Computed values

Crystal  Space group  Case  Theory  Remark  Result
Hg4CdMg3Se8  C2  -  HSE06  -  computed band gap 1.96 eV
(110)-oriented Mo2Ta surface  P4/mmm  4.5 Å slab  vdW-DF3-opt1  doubtful: it includes the strain energy of another functional's geometry  surface energy 3.08 J/m2
Mg2AsP7  P1  -  GW (G0W0@r²SCAN)  -  computed band gap 1.19 eV
Mo3K2As3  P-6m2  -  r²SCAN  -  lattice constant a 10.18 Å; lattice constant c 4.436 Å
InGdS2  R-3m  -  PBEsol  -  volume 25.0 Å³/atom
Ni2LaMgSi2  C2/m  -  LDA  -  density of states within about 0.4 eV of the Fermi level 0.590 states/eV per atom
Sn2Ga3FeSc3  P-62m  -  PBEsol  -  volume 18.6 Å³/atom
SrHfIr2Al  I-4m2  (100) surface, 17.0 Å film  HSE06  -  computed band gap 0.00 eV